Calculated properties

compound; space group; case; theory; remark; result
dangling bond of Ge3≡Ge• type near the Ge(001)/GeO2 interface (model 2); -; 2.3 Å into the Ge from interface 1; DFT (r2SCAN); "one site in one model; the same calculation in HSE06 failed its lab check on Si and SiC"; effective correlation energy U_eff at charge state 0 0.22 eV
(La, W) co-doped anatase TiO2 (2 La_Ti + 1 W_Ti in 8 f.u.); -; lowest arrangement found, stress-free, space group P1, the ideal anatase cell's axes a ≤ b, single domain at 0 K and fixed strain; DFT-PBEsol; "the same calculation in r2SCAN+rVV10 missed its lab check; the anatase cell is probably only metastable; the anatase cell is partly reconstructed"; "minimum principal static relative permittivity 16.5; middle eigenvalue of the static dielectric tensor 27.7; static dielectric constant εs (largest principal component) 45.4"
tetragonal (P42/nmc) HfO2 co-doped with 12.5 at.% La and 12.5 at.% Nb (cation basis); -; stress-free, one quasi-random Hf24La4Nb4O64 cell; DFT (r2SCAN); "not checked against measurements; the tetragonal cell is distorted, and is tetragonal only on average"; average high-frequency dielectric constant ε∞ 4.80
(110) surface of molybdenum with a 2×1 superstructure of oxygen in threefold hollows at half-monolayer coverage; -; "surface Mo atom (bonded to O, H and 10 Mo; 1.2 Å below the adsorbate-free surface's top heavy atom; one of 2 alike) beside reacted SiH3(NiPr2) (split into C6H16NSi (on O) and H (on Mo)), coverage 0.89 per nm²"; RPBE ΔSCF on r2SCAN+rVV10 geometries; "its lab check passed, but had no case like this; other products may be lower"; "Mo 3d5/2 binding energy (referenced to the Fermi level, calibrated to one measured line) 227.99 eV; EB(Mo 3d5/2) − EB(substrate Mo 3d5/2) 0.09 eV"
hydroxylated (001) surface of anatase TiO2, carrying 4.7 terminal OH per nm², with 3.1 HF per nm² adsorbed; -; reaction HF(g) → HF(surface, split or whole), 1.28 nm² cell; HSE06//r2SCAN+rVV10; not checked against measurements; "cumulative average reaction energy up to this coverage, starting from zero -1.03 eV; incremental reaction energy, averaged from 1.6 per nm² up to this coverage -1.12 eV"
elemental ruthenium (Ru); P63/mmc; Ca substituting for Ru at the unstable stacking fault for 1/3[1-100] slip on (0001); RPBE on r2SCAN geometries; "not checked against measurements; the reference site may not be converged"; ΔE_seg (site adjacent to the fault plane, nearest position, negative = segregation favored) -1.070 eV
a free-standing (001) film of 4 cation layers cut from monoclinic (P21/c) Hf0.5Zr0.5O2; -; Hf and Zr in alternate planes, in-plane lattice relaxed, with areas as cut, bare; PBEsol on r2SCAN+rVV10 geometries; "not checked against measurements; the film left that phase as it relaxed, and what it became depends on the search"; "surface excess energy per unit area relative to the parent crystal, averaged over both sides 1.014 J m-2; total energy relative to the bulk m-phase (P21/c) 420.9 meV per cation; absolute vacuum-level difference between the two surfaces 0.00 eV"
the reaction Ta(HF)(NH)F2* → Ta(NH)F2* + HF* on N-terminated ε-TaN(10-11); -; -; RPBE//rev-vdW-DF2; "freeing the products takes more than this barrier; a reactant or product has no intact minimum"; activation energy from the adsorbed reactant 0.23 eV
Ca3Ag2Al7; R-3m; r2SCAN structure; DFT-PBEsol; -; vF (Fermi-surface average) 6.93 ×10⁵ m/s
Si(100)-(2×1), with one NH2 and one H on each dimer, and every NH2 on the same side of the row; -; recoil ejection of SiH from the surface, kick along the outward normal to the group SiH as a whole, which has 3 Si-Si bonds to the surface and whose Si lies 2.28 Å below the highest atom, 1.18 nm² cell at 0 K, one trajectory after a recoil of 9.659 eV; r2SCAN molecular dynamics; -; "potential energy change at 80.19 fs 7.64 eV; potential energy change at 102.65 fs 7.70 eV; potential energy change at 131.22 fs 7.69 eV"
Si(OH)-Si + OH⁻ reaction in water (Si-Si dimer bond cleavage, H-capped nine-atom Si(100) cage model of silicon); -; 3 further explicit waters, etchant at 1 mol/L, direct path with no adduct; LC-ωPBE-D3(BJ)/SMD//B3LYP-D4; this method missed its lab check; "ΔG of the reactant complex vs. separated reactants (25 °C) -15.1 kJ mol⁻¹; G_rel of the first TS (Si-O forming, Si-Si breaking) at 25 °C, referenced to the free reactants 54.8 kJ mol⁻¹; ΔG of the intermediate vs. separated reactants (bond broken, new group bound to the center, 25 °C) -12.1 kJ mol⁻¹; ΔG(separated reactants → TS2) at 25 °C (H transfer) -2.8 kJ mol⁻¹; Gibbs energy ΔG of the post-reactive complex relative to the reactants at infinite separation (25 °C) -80.4 kJ mol⁻¹"
Li-B co-doped wurtzite ZnO with 25% Li and 25% B on the cation sites; -; stress-free, one quasi-random Zn24Li12B12O48 cell; DFT-PBEsol; not checked against measurements; "ε⊥(0) relative to c at fixed strain 8.79; static k value along c at fixed strain 11.35"
AlN(0001) with 0.75 ML NH2 + 0.25 ML NH3 on the surface Al atoms; -; reaction N-H* + Mo(NtBu)2(NMe2)2 → N-Mo(NtBu)2(NMe2)* + HNMe2 (Mo(NtBu)2(NMe2)2 = bis(tert-butylimido)bis(dimethylamido)molybdenum), 1.00 nm² cell; HSE06-D3(BJ)//r2SCAN+rVV10; "not checked against measurements; the polar slab has an unscreened field"; reaction energy between isolated reactants and isolated products -0.74 eV
one Nb atom on free-standing monolayer 1T-ZrS2 with one S vacancy in the upper face; -; where it lands from above; r2SCAN+rVV10; this method missed its lab check; height relative to the layer mid-plane (negative below) 2.19 Å
H-elimination step cyclo[CH2CH2CH2CH2CH2]* → cyclo[CH2CH2CH2CH2CH]* + H* on an W(110) slab; -; -; harmonic transition-state theory on RPBE//rev-vdW-DF2; -; "lg(k_rev/s⁻¹) at 300 °C, site-normalised, unit coverages 4.5; reactive sticking coefficient at 300 °C (log10) -11.9"
amorphous InGaZnO4 (cooled at 270 K/ps); -; "metal with a share of the trapped electrons at interstitial H (charge -1; with two electrons trapped on metals)"; DFT (r2SCAN); "such values missed their lab check, which had only other elements; a learned potential made the glass; some sites may ionize in a larger cell; some sites aren't minima in HSE06; some sites include a lasting rearrangement of the glass; most sites are probably less stable than at charge +1"; average absolute ¹¹⁵In quadrupole coupling constant C_Q for the 4 sites where In is bonded to 5 O 246 MHz
Ti impurity at the fcc Cu Σ9 (114)[1-10] symmetric tilt GB; -; substituting for Cu, 3.69 solute atoms per nm²; LAK + Landauer transport; "the same calculation in r2SCAN missed its lab check on pure metals' clean boundaries; a lower structure may exist; may not be converged"; "change in specific resistance relative to the clean grain boundary 0.282 fΩ m²; area-specific resistance 0.404 fΩ m²; mean electron reflection probability 31.3 %; Landauer conductance per unit area 0.7755 ×10¹⁵ S/m²"
4H-carborundum; -; (C_i–Ti_Si) defect complex, 4H polytype, charge -2, Cs symmetry, local vibrational mode: the 2nd highest of 2, mainly a stretch of Si-C; DFT (r2SCAN); -; "harmonic vibrational frequency shift on substituting ¹³C for the defect's ¹²C -16.7 cm⁻¹; ¹²C→¹³C isotope shift of the harmonic frequency for one C atom 1.46 Å from the defect's C -16.3 cm⁻¹"
pentatitanium trisilicide (Ti5Si3); P63/mcm; Ti lattice sites left vacant at random, 6.2 per 100 lattice sites, or 10% of the Ti sites; DFT-PBEsol; -; "typical Si–Si NN distance 2.91 Å; typical distance d(Si–Ti) to the closest Ti atom 2.53 Å; typical Ti–Ti NN distance 3.01 Å"
Al2O3/GaN(0001) interface; -; "Ga atom (bonded to 1 H at 1.76 Å and 4 N at 1.99 to 2.03 Å; bonded to the added H; 1.6 Å into the GaN from the interface at the N face (000-1) of GaN) at interstitial H (charge -1; 2.2 Å into the GaN from the interface at the N face (000-1) of GaN) in a stack"; hybrid DFT (HSE06); "one small model of the interface; the glass has partly ordered"; IAO partial charge on Ga in the ground state 0.82 e
free-standing HfO2 slab (parent phase: tetragonal P42/nmc, orientation: (001), cation layers: 6); -; indexed on a 3.6 × 3.6 × 5.2 Å cell, with 1 × (O replaced by 2 F) on each face per 25 Å² cell; LDA on r2SCAN+rVV10 geometries; not checked against measurements; energy of the parent bulk crystal relative to the bulk monoclinic (P21/c) phase 114.6 meV per cation
Al in place of one Si atom in the top plane of the Si-terminated C49-TiSi2(021) surface; -; axes a < c < b; rev-vdW-DF2; "the real surface would probably be partly covered by its own adatoms; metastable, as the impurity lies lower away from the site"; "signed vertical distance of Al above the clean slab's top atoms 0.26 Å; Al displacement from the ideal lattice site 0.26 Å; Al–Si nearest-neighbour distance 2.50 Å; Al–Ti nearest-neighbour distance 2.79 Å; Bader charge on Al 0.23 e; maximum displacement of the host atoms 0.10 Å"
hydrogenated amorphous silicon carbide (a-SiC:H, 42 at.% H, Si40C44H60 cell); -; one N2 molecule, at one cell's lowest site, centred 2.46 Å from the nearest atom of the undisturbed glass, closest contact N to H 2.40 Å, at rest; r2SCAN+rVV10; the glass is a bond-switching model; "atoms-in-molecules (AIM) net molecular charge -0.03 e; internuclear distance of the molecule's bond 1.113 Å; largest shift in position of a host atom 0.13 Å; host strain energy 0.02 eV"
OH-covered Cu2O(100) (5.6 bridging OH per nm²), a model for native Cu oxide; -; reaction CoCp(CO)2 → Co(C5H5)(CO)* + CO (CoCp(CO)2 = dicarbonyl(cyclopentadienyl)cobalt), 1.43 nm² cell; optB88-vdW//r2SCAN+rVV10; "r2SCAN+rVV10 missed its lab check on barriers; a structure isn't fully relaxed"; "activation energy from the adsorbed state 1.19 eV; ETS relative to the separated reactants 0.36 eV"